Simulation summary

Q: What does HISS give for CaPtGe (P21/c)?
A: The average DOS within approximately ±0.4 eV of the Fermi level is 0.183 states/eV per atom.

Task: estimate the r²SCAN result for Cu substituting for Pd (site 2 of 2) in sodium palladium germanide (NaPd3Ge2) (Imma) (sublattice concentration 1/18).
Answer: substitution energy E_sub 1.1 eV

Q: What does HSE give for a neutral As-site vacancy (site 1 of 6) in Al7As6Sb (R3m) (42-atom supercell)?
A: The calculated gap between the highest occupied and lowest unoccupied levels is 0.000 eV.

Task: estimate the r²SCAN result for Al substituting for Fe (next to 2 Co, 4 Fe, 2 Ni and 4 Pt) in Fe-Co-Pt-Ni compound Fe6Co3Pt4Ni3 (Cmmm) (sublattice concentration 1/12).
Answer: substitution energy E_sub -1.2 eV

Q: What does HSE06+BSE give for InAl4N5 (I4/m)?
A: The 589 nm refractive index with excitonic contributions included is 2.438.

Task: estimate the LDA result for Sb substituting for Al in B2 AlIr (Pm-3m) (sublattice concentration 1/16) (remark: doubtful: it includes the strain energy of another functional's geometry).
Answer: substitution energy E_sub 4.4 eV

Task: estimate the GGA-PBEsol result for a (11-20) film of RbPdF6 (about 8 Å thick (on the ordered crystal's own axes), with Cl for the outermost F).
Answer: vacuum work function 7.0 eV

Q: What does r²SCAN give for a (110)-oriented surface of Rh-In compound RhIn2 (Fm-3m) (11.1 Å slab)?
A: The vacuum work function is 4.3 eV.

Task: estimate the MACE-MPA-0 (machine-learned potential) result for Ta substituting for Ti (15-fold site) in titanium platinum silicide (Ti3Pt2Si3) (Cmcm) (sublattice concentration 1/18).
Answer: substitution energy E_sub 0.6 eV

Task: estimate the HSE result for Ca2Ni4PAs3 (P-4m2).
Answer: average DOS within approximately ±0.4 eV of the Fermi level 0.422 states/eV per atom

Task: estimate the r²SCAN result for Bi substituting for Te (site 1 of 2) in InSbTe2 (R3m) (sublattice concentration 1/14).
Answer: calculated gap between the highest occupied and lowest unoccupied levels 0.000 eV

Q: What does r²SCAN give for magnesium zinc telluride (MgZn2Te3) (Cmc21)?
A: The heat of formation is -0.7 eV per atom.